| compound | system | functional | remark | result |
|---|---|---|---|---|
| OH-terminated SiO₂(101) (α-cristobalite, single silanols, 4.9 OH nm⁻²) | etch step (*CH2)SiF2(CH3) + H2O(g) → *CH3 + SiF2(CH3)(OH)(g) (H2O breaking the last Si-C back bond), A_cell = 1.63 nm² | transition-state theory on RPBE//r²SCAN+rVV10 | r2SCAN+rVV10 missed its lab check on barriers | log10 of the reaction rate per free site in s⁻¹ from the gas phase at 1 Torr and 25 °C -33.2; log10 of the reaction rate per free site in s⁻¹ from the gas phase at 1 Torr and 250 °C -18.4; log10 of the reaction rate per free site in s⁻¹ from the gas phase at 1 Torr and 600 °C -10.4; common logarithm of the rate coefficient in s⁻¹ for crossing the barrier from the adsorbed state at 25 °C -26.4; common logarithm of the rate coefficient in s⁻¹ for crossing the barrier from the adsorbed state at 250 °C -9.9 |
| Si(111):H with one H per top Si | etch step (*Si)3SiH + Cl2(g) → (*Si)3SiCl + HCl(g) (Cl2 replacing H), 1.15 nm² slab cell | transition-state theory on RPBE//r²SCAN+rVV10 | r2SCAN+rVV10 missed its lab check on barriers; a lower path may exist | log10 of the reaction rate per free site (s⁻¹) from the gas at 1 Torr and 25 °C -7.1; log10 of the reaction rate per free site (s⁻¹) from the gas at 1 Torr and 250 °C -2.7; log10 of the reaction rate per free site (s⁻¹) from the gas at 1 Torr and 600 °C -0.2 |
| (2×1)-reconstructed Si₀.₅Ge₀.₅(100) surface with each dimer atom terminated by one fluorine atom | etch step (*Si)2SiF2 + HF(g) → (*Si)SiF3 + *SiH (HF breaking the Si-Si back bond; once the site has reacted with 1 F2), Si site with initial bond lengths Si–F 1.59 and 1.59 Å, Si–Si 2.33 and 2.34 Å, cleavage of the 2.34 Å bond, 1.22 nm² surface cell | transition-state theory on HSE06-D3(BJ)//r²SCAN+rVV10 with a CCSD(T) cluster correction | r2SCAN+rVV10 missed its lab check on barriers; one random arrangement of the alloy | log10 of the reaction rate per free site in s⁻¹ from the gas phase at 1 Torr and 25 °C -20.6; log10 of the reaction rate per free site in s⁻¹ from the gas phase at 1 Torr and 250 °C -10.8; log10 of the reaction rate per free site in s⁻¹ from the gas phase at 1 Torr and 600 °C -5.4; common logarithm of the rate coefficient in s⁻¹ for crossing the barrier from the adsorbed state at 25 °C -16.6; common logarithm of the rate coefficient in s⁻¹ for crossing the barrier from the adsorbed state at 250 °C -4.4; common logarithm of the rate coefficient in s⁻¹ for crossing the barrier from the adsorbed state at 600 °C 2.1 |
| H-terminated Ge(111) | reaction SiHCl3(g) + H* → SiHCl2* + HCl(g) (exchange with a surface group; the two bonds swap partners) at a surface Ge atom, in-plane supercell area 1.25 nm² | transition-state theory on ωB97M-V//r²SCAN+rVV10 with a CCSD(T) cluster correction | not checked against measurements | log10 of the reaction rate per free site in s⁻¹ from the gas at 1 Torr and 300 °C -15.6; log10 of the reaction rate per free site in s⁻¹ from the gas at 1 Torr and 400 °C -13.0; log10 of the reaction rate per free site in s⁻¹ from the gas at 1 Torr and 500 °C -11.0; log10 of the rate coefficient in s⁻¹ for crossing the barrier out of the adsorbed state at 300 °C -6.9; log10 of the rate coefficient in s⁻¹ for crossing the barrier out of the adsorbed state at 400 °C -4.0; log10 of the rate coefficient in s⁻¹ for crossing the barrier out of the adsorbed state at 500 °C -1.8 |